Calculated properties

At the r2SCAN+rVV10 level, a rearranged form of amorphous SiO2 with F, after adsorbing 0.7 HF per nm² (1.45 nm² cell) (remark: a rebuilt layer, which a real surface needn't reach; from a provisional projection; one patch of a glass that a learned potential made) shows a mean ICOHP of the intact Si–O back bonds before modification, for surface Si bonded to 1 F of the added atoms of -8.90 eV and a final-state average ICOHP of the unbroken back bonds to O of surface Si atoms having 1 added F neighbors of -9.20 eV. At the r2SCAN+rVV10 level, single In atom on suspended single-layer InSe with one V_Se in the top face (remark: this method missed its lab check) shows a binding strength at the deepest site, measured from the isolated atom (positive if bound) of 1.99 eV, a transition-state energy for penetration relative to the free atom of -0.36 eV, an energy of the In atom at its global minimum site, bulk In as reference of 0.66 eV, a transition-state energy for passing through the sheet, relative to bulk In of 2.28 eV, a most favourable site energy, adatom on the perfect sheet taken as zero of -0.88 eV and a saddle-point energy for permeation through the sheet, relative to an adatom on the pristine sheet of 0.74 eV. According to RPBE//r2SCAN+rVV10, the reaction Si-H* + SiH2(NEt2)2 → Si-SiH2(NEt2)* + HNEt2 (ligand exchange on a hydrogen-ended surface) on H-terminated Si(100)-(2×1) with one H per dimer atom (slab model with a 1.18 nm² lateral cell) (remark: not checked against measurements) has a pre-reaction adsorption energy, negative when bound of 0.50 eV, a reaction energy from separated reactants to separated products of 0.31 eV and a best-site reaction energy including product desorption, from separated reactants to separated products (best of the sites found) of 0.29 eV. According to r2SCAN+rVV10, an anatase TiO2 supercell of 8 formula units with 1 Ti replaced by Lu and 1 H added interstitially (energetically most favorable arrangement found, no external stress, Cm space group, axes of the anatase parent cell with a ≤ b) (remark: not checked against measurements; the cell is polar, so this may be a frozen ferroelectric's response; includes local shifts around the defects) has a P_ion (formal charges) of 4.4 μC/cm2. At the DFT-r2SCAN level, an O atom (bonded to 3 In; 1.70 Å from the defect) at interstitial H (charge +1; as a hydroxyl; nearest metals Ga at 2.3 Å, In at 2.5 Å, In at 2.8 Å, In at 3.1 Å and Zn at 3.2 Å) in melt-quenched amorphous InGaZnO4 (quench rate 3 K/ps) (remark: not checked against measurements; a learned potential made the glass; without the cell's charged background, about 0.2 eV higher per unit of positive charge; with the core hole its sign may differ) shows an initial-state O 1s core-level binding energy shift relative to the O average in the defect-free film of -0.28 eV and an O 1s binding energy shift in the initial-state approximation, relative to the same atom without the defect of 0.38 eV. According to r2SCAN+rVV10, an AbA-BaB-AcA-stacked MoS2/WS2/WS2 heterotrilayer (bottom layer first) (site order bottom to top, uppercase = anion, coherently strained layers) (remark: not checked against measurements) has an electron transfer into layer 2 from the underlying layer 1 of -1.00 ×10¹² cm⁻² and an electron transfer into layer 3 from the underlying layer 2 of 1.73 ×10¹² cm⁻². According to transition-state theory with Eckart tunneling on r2SCAN-D4//ωB97X-D3(BJ), the gas-phase reaction Ru(C2H5)Cp(CO)2 + Si(OH)(CH3)(OSiH3)2 → Ru(OSi(CH3)(OSiH3)2)Cp(CO)2 + C2H6 (second reactant: a molecular model of a silanol beside a methyl; surface modeled: a low-k organosilicate) (remark: not checked against measurements) has a decadic logarithm of the reaction rate constant in cm³ per molecule per second at 100 °C in the high-pressure limit of -45.4, a decadic logarithm of the reaction rate constant in cm³ per molecule per second at 200 °C in the high-pressure limit of -39.5, a decadic logarithm of the reaction rate constant in cm³ per molecule per second at 300 °C in the high-pressure limit of -35.6 and a decadic logarithm of the reaction rate constant in cm³ per molecule per second at 400 °C in the high-pressure limit of -32.8. According to rev-vdW-DF2 on r2SCAN+rVV10 geometries, the reaction Si-O + CH3OH → Si-OCH3 + H-O of one molecule with one Si-O bond in methylated silica glass (SiCOH) with three Si atoms for every two methyl groups (simulation cell Si27C18O45H54) (site selected as typical, Si–O distance 1.62 Å, first shell of 4 O for the attacked Si and 2 Si for the leaving O, Si–O–Si = 139°) (remark: barely checked against measurements; the glass is a bond-switching model; probably about 0.2 eV too low, to judge by coupled cluster on molecules) has a ΔE‡ (relative to the separated gas molecule and glass) of 1.32 eV and a reaction barrier measured from the molecule's most stable state beside the bond of 1.79 eV. At the TASK on r2SCAN geometries level, R3m-phase InGaZnO4 doped on the Ga site at W/(W + Ga) = 11.1 at.% (1.4×10²¹ W atoms/cm³) (crystal with separate Ga and Zn layers, neutral dopants in a periodic supercell, undoped r2SCAN lattice parameters, Cs site symmetry, without SOC) (remark: the same calculation in HSE06 missed its lab check; another form is close in energy, and other methods may prefer it) shows a shift of the absorption onset to higher energy on filling the rigid bands of the undoped host with as many electrons of 1.265 eV, an electron effective mass from the plasma frequency (undoped host, rigid bands, same n) of 0.476 m_e and an unscreened plasma energy of the undoped host in the rigid-band approximation at the same electron concentration of 1.99 eV. According to r2SCAN+rVV10, a surface Ru atom (bonded to 6 Al and 4 Ru, and to In of the adsorbate; level with the adsorbate-free surface's top heavy atom; one of 2 alike) beside reacted InMe3 (split into CH3In (on Al and Ru) and 2 × CH3 (on Al and Ru)) on bare (110) face of RuAl (coverage 1.00 × 10¹⁴ cm⁻²) (remark: other products may be lower) has a shortest Ru-Al bond distance of 2.53 Å, a max. Ru-Al bond distance of 2.63 Å, a minimum bond distance r_min(Ru–Ru) of 2.86 Å, a largest bonded Ru–Ru distance of 3.22 Å and a surface–adsorbate Ru–In bond length of 2.69 Å. According to ωB97M-V//PBE0-D3(BJ), the gas-phase reaction YCl2(NMe2) → YCl2 + NMe2 (remark: not checked against measurements) has a DH_298 (bond dissociation enthalpy) of 369.8 kJ/mol, a ΔG_rxn at 298 K and 1 bar of 317 kJ/mol, a ΔG_rxn at 500 K and 1 bar of 279 kJ/mol and a ΔG_rxn at 700 K and 1 bar of 241 kJ/mol. At the DFT-HSE06 level, a vacancy–H defect pair (V_Zr–H_i) in ordered Hf0.5Zr0.5O2 [Pc] (ordered phase of the alloy, minimum-energy defect configuration at each q) (remark: not checked against measurements) shows a variation in defect formation energy with Fermi level at the top of the valence band, charge state -3, isotropic volume change of -1.5% of 138 meV, a variation in defect formation energy with Fermi level at the top of the valence band, charge state -3, isotropic volume change of +1.5% of -140 meV, a formation energy at -2% (001) biaxial strain relative to the unstrained crystal, charge state -3, Fermi level at the valence band maximum of 22 meV, a formation energy at +2% (001) biaxial strain relative to the unstrained crystal, charge state -3, Fermi level at the valence band maximum of -168 meV, a change in defect formation energy at -1% strain under uniaxial stress along [100], charge state -3, Fermi level at the VBM of -35 meV and a change in defect formation energy at +1% strain under uniaxial stress along [100], charge state -3, Fermi level at the VBM of 24 meV. At the r2SCAN with HSE06 band edges level, Ru substituting for Y in rhombohedral YOF [R-3m] (remark: such peaks were too low in GaN) shows a peak emission energy Eem for hole capture at charge -1 (if radiative) of 2.53 eV. At the HSE06 ΔSCF on r2SCAN+rVV10 geometries level, a surface Hf atom (bonded to 6 O; 0.9 Å below the adsorbate-free surface's top heavy atom) beside reacted SiH4 (split into SiH3 (on Hf and O) and H (on Hf)) on clean (001)-oriented monoclinic HfO2 surface (coverage 0.95 × 10¹⁴ cm⁻²) (remark: its lab check passed, but had no case like this; the surface is metastable, as it has a lower form; its calibration, in a metal, may not carry over; other products may be lower; less sure for a transition metal in a compound) shows a BE(Hf 4f7/2) relative to E_vac of the surface prior to adsorption (single-line experimental calibration) of 22.11 eV. According to r2SCAN+rVV10, the ligand transfer F* + BCl3 → Cl* + BFCl2, which hands Cl to a top Sc atom (originally bonded to 5 F) on fivefold-coordinated site on ScF3(100) (periodic surface cell, 1.62 nm² in area) has a chlorine-scandium distance in the transition-state geometry, for the bond that forms of 2.81 Å, a boron-fluorine distance in the transition-state geometry, for the bond that forms of 1.36 Å, a B-Cl separation at the saddle point (bond broken in the reaction) of 2.33 Å and a lower bound for the TS imaginary mode (magnitude) of 137 cm-1. According to r2SCAN+rVV10, a free-standing (111) film of 2 cation layers cut from polar orthorhombic (Pca21) ZrO2 (polar axis c, 1×2 cell, with 1 × (O²⁻ added on the positive face and O²⁻ taken off on the negative face) per 92 Å² cell, faces named by its polarization as cut) (remark: not checked against measurements; the film left that phase as it relaxed, and what it became depends on the search) has a mean cation–anion bond length in cation layer 1 (numbered from the positively polarized face) of 2.110 Å and a mean cation–anion bond length in cation layer 2 (numbered from the positively polarized face) of 2.112 Å. At the DFT-PBEsol level, the 180° DW on (110) in tetragonal PbTiO3 (remark: the same calculation in r2SCAN+rVV10 missed its lab check) shows a domain wall width 2ξ from a tanh fit of 2.5 Å. According to LC-ωPBE-D3(BJ)/SMD//B3LYP-D4, the aqueous oxidation of the Si-Si bond of Si(OH)3-SiH3 (a cluster model of silicon) by peracetic acid with HF (microsolvated by 3 additional waters, 1 M etchant with its components preassociated, oxidation via a stepwise route) (remark: this method missed its lab check; the change with temperature is unreliable) has a base-10 logarithm of the per-bond Eyring rate in s⁻¹ at 80 °C and a pre-associated etchant concentration of 1 mol L⁻¹ of -2.6. At the r2SCAN+rVV10 level, HfCl4 adsorbed on a full inhibitor layer of 2,2,6,6-tetramethyl-3,5-heptanedione (enol) (bound by Hthd + NH2* → C11H19O2* + NH3; 1.7 per nm²), less one molecule per cell, on non-crystalline Si3N4 with 4.3 surface NH2 and 4.3 surface NH per square nanometer (1.16 nm² of surface per supercell) (remark: not checked against measurements; one patch of a glass that a learned potential made; the reference layer relaxed to a lower form; the slab has a lower form) shows an energy of molecular adsorption, with negative values meaning bound of -1.95 eV. According to RPBE-D3//r2SCAN+rVV10, trisilylamine adsorbed on fluorinated α-Al2O3(0001), with 15.3 bridging F per nm² (0.73 intact molecules per nm²) (remark: not checked against measurements) has a binding energy to the surface (negative if bound) of -0.42 eV. At the r2SCAN + a Boltzmann size-effect model level, C49 HfSi2 [Cmcm] ((111) top surface, current in that plane and perpendicular to [10-1], single crystal with fully diffuse surfaces) (remark: not checked against measurements; its bulk resistivity comes from a calculation that missed its lab check) shows a resistivity of a 5 nm wide square wire at 295 K of 128 μΩ cm, a resistivity of a 10 nm wide square wire at 295 K of 81.7 μΩ cm and a resistivity of a 20 nm wide square wire at 295 K of 58.1 μΩ cm. According to DFT-r2SCAN, fluorine substituting for oxygen in amorphous indium gallium zinc oxide (In:Ga:Zn = 5:1:3) (EF at CBM, vs. ½F2 and ½O2, original O-site coordination: 1 Zn (1.99 Å) + 2 In (2.05, 2.09 Å)) (remark: a learned potential made the glass; not checked against measurements; one site in one model) has a ΔEf (charge +1) of -1.89 eV. At the r2SCAN + a Boltzmann size-effect model level, L12 HfRh3 ((111)-oriented single crystal, current direction [10-1], completely diffuse boundary scattering at the surfaces) (remark: not checked against measurements; its bulk resistivity comes from a calculation that missed its lab check) shows a film resistivity ρ at t = 5 nm, T = 295 K of 19.6 μΩ cm, a film resistivity ρ at t = 10 nm, T = 295 K of 15.4 μΩ cm and a film resistivity ρ at t = 20 nm, T = 295 K of 13.2 μΩ cm. At the r2SCAN+rVV10 level, the reaction Zn-O + H2O → Zn-OH + H-O of one molecule with one Zn-O bond in amorphous Zn2SiO4 (at one 1.9 Å bond picked as typical, with the attacked Zn bonded to 4 O, and the leaving O to 1 Si and 2 Zn at angles of 113° and 119° to the bond) (remark: not checked against measurements; a learned potential made the glass; other bonds change too; the search is unsure in glasses with a metal; includes a lasting rearrangement of the glass) shows an initial-state energy (molecule next to the bond) referenced to the free gas and the bare glass of -0.14 eV. According to optB88-vdW//r2SCAN+rVV10, the reaction N-H* + MoF6 → N-MoF5* + HF on AlN(0001) fully covered by NH2 and NH3 in a 3:1 ratio, one per top Al site (1.00 nm² of surface per supercell) (remark: r2SCAN+rVV10 missed its lab check on barriers; a lower path may exist; a proton moves first, over the path's highest saddle; the polar slab has an unscreened field) has a transition-state energy of a proton's move on adsorption (relative to the separated reactants) of 0.08 eV. According to r2SCAN+rVV10, the reaction SiHCl3(g) → SiHCl2* + Cl* (dissociative adsorption; the two halves go to the two atoms of one dimer) at whichever two nearby dimer atoms give the lowest path (bare Ge and bare Ge) on (001)-oriented silicon substrate with a clean 2×1 germanium cap three atomic layers thick (slab model with a 2.36 nm² lateral cell) (remark: not checked against measurements) has a pre-reaction adsorption energy, negative when bound of -0.41 eV and a reaction energy with the separated reactants as the zero of energy, to the product of -1.62 eV. According to r2SCAN+rVV10 with PBEsol's Born charges and ε∞, TiO2 in the rutile structure ((110) film at +0.5% biaxial strain, space group Imma, the ideal rutile cell's axes a ≤ b, single domain at 0 K and fixed strain) (remark: this method missed its lab check; its symmetry isn't settled; undoped rutile TiO2 comes out much too soft) has a lowest principal static k-value of 215, a middle principal value of the diagonalised static permittivity tensor of 252 and a largest principal component of the total (electronic + ionic) static dielectric tensor of 530. At the B2GP-PLYP-D3(BJ)//ωB97X-D3(BJ) level, the gas-phase ion-pair formation e⁻ + As(OMe) → As⁻ + OCH3⁺ (rearranged) + e⁻ (remark: not checked against measurements) shows a thermodynamic energy threshold E_thr at 0 K of 9.19 eV. According to r2SCAN+rVV10, the reaction Si-C + NH3 → Si-NH2 + H-C of one molecule with one Si-C bond in hydrogenated amorphous silicon carbonitride (SiCN:H) with 39% H (modelled as Si36N22C28H54) (at one 1.9 Å bond picked as typical, with the attacked Si bonded to 1 N and 3 C, and the leaving C to 1 H and 3 Si at angles of 104°, 110° and 121° to the bond, at the transition state) (remark: the glass is a bond-switching model) has a partial-Hessian imaginary frequency (remaining host atoms fixed) of 698 cm-1, a r(Si_attacked–C_leaving) of 2.35 Å, a distance from the molecule-derived N to the attacked Si site of 1.83 Å, a separation of the migrating hydrogen from the molecule-derived nitrogen of 1.55 Å and a distance between the leaving-group carbon and the transferring hydrogen of 1.23 Å. According to DFT-PBEsol, randomly placed Mo vacancies in Mo2N [I41/amd] (Mo-site fraction 18%, overall site fraction 12.0/100) (remark: the perfect host distorts too; even the perfect host changes shape in PBEsol, so it may not keep this structure) has a root-mean-square displacement of atoms from their ideal lattice positions of 0.14 Å and a largest principal strain against the perfect crystal at equal volume (in any cell, uncertain by up to 2 points) of 1.2 %. According to RPBE ΔSCF on r2SCAN+rVV10 geometries, a surface Ta atom (bonded to 5 N, and to C of the adsorbate; 0.7 Å below the adsorbate-free surface's top heavy atom) beside reacted hexafluorobutadiene (split into C4F2 (on N and Ta) and 4 × F (on Ta)) on adsorbate-free cubic-phase TaN(100) with structural distortion (coverage 0.65 × 10¹⁴ cm⁻²) (remark: its lab check passed, but had no case like this; the thin slab distorts; the surface is metastable, as it has a lower form; the slab is probably too thin, so it may be 0.4 eV off; other products may be lower) has a Ta 4f7/2 core-level shift with respect to the substrate line of -0.69 eV. At the r2SCAN+rVV10 level, a surface Si atom (bonded to 3 Co, and to N of the adsorbate; level with the adsorbate-free surface's top heavy atom) beside intact adsorbed NMe3 on adsorbate-free CoSi2(111) cut to expose an intact Si-Co-Si sandwich layer (coverage 0.91 × 10¹⁴ cm⁻²) shows a shortest Si-Co bond distance of 2.29 Å, a max. Si-Co bond distance of 2.30 Å and a surface–adsorbate Si–N bond length of 2.04 Å.